Simulation summary

product complex of the vapor-phase ligand redistribution Sn(CH3)Cl3 + Al(CH3)3 → Sn(CH3)2Cl2 + Al(CH3)2Cl, singlet state by ωB97X-D3(BJ) => length of the Sn–Cl bond that is cleaved in the reaction 2.98 Å, Mayer bond order of the Sn–Cl bond broken in the reaction 0.24, length of the Al–C bond that is cleaved in the reaction 4.10 Å, Mayer bond order of the Al–C bond broken in the reaction 0.00, r(Sn–C) for the bond made in the reaction 2.10 Å, Mayer bond order for the tin–carbon bond established in the course of the reaction 1.11
SnH3Cl + AlH3 → SnH4 + AlH2Cl TS (ligand exchange, gas phase), singlet-state reaction by ωB97X-D3(BJ) => d(Sn–Cl) of the breaking bond 2.58 Å, Mayer bond order of the scissile tin–chlorine bond 0.49, d(Al–H) of the breaking bond 1.66 Å, Mayer bond order of the scissile aluminum–hydrogen bond 0.56, Sn···H separation in the nascent bond 2.03 Å, Mayer bond order of the forming Sn-H bond 0.36
the transition state of the gas-phase ligand exchange SnH2Cl2 + BH3 → SnH3Cl + BH2Cl, singlet path by ωB97X-D3(BJ) => d(Sn–Cl) of the breaking bond 2.49 Å, Mayer bond order of the scissile tin–chlorine bond 0.57, d(B–H) of the breaking bond 1.25 Å, Mayer bond order of the scissile boron–hydrogen bond 0.68, Sn···H separation in the nascent bond 2.05 Å, Mayer bond order of the forming Sn-H bond 0.27
gas-phase reaction SnCl3F + HF → SnCl2F2 + HCl by ωB97X-D3(BJ) => d(Sn-Cl) for the reacting bond of reactant 1 2.27 Å, MBO of the reacting Sn–Cl bond in reactant 1 1.06, Hirshfeld charge of Sn in the first reactant 0.65 e, length of the hydrogen–fluorine bond that reacts in the second reactant 0.93 Å, Mayer bond order of the reacting H-F bond in the second reactant 0.97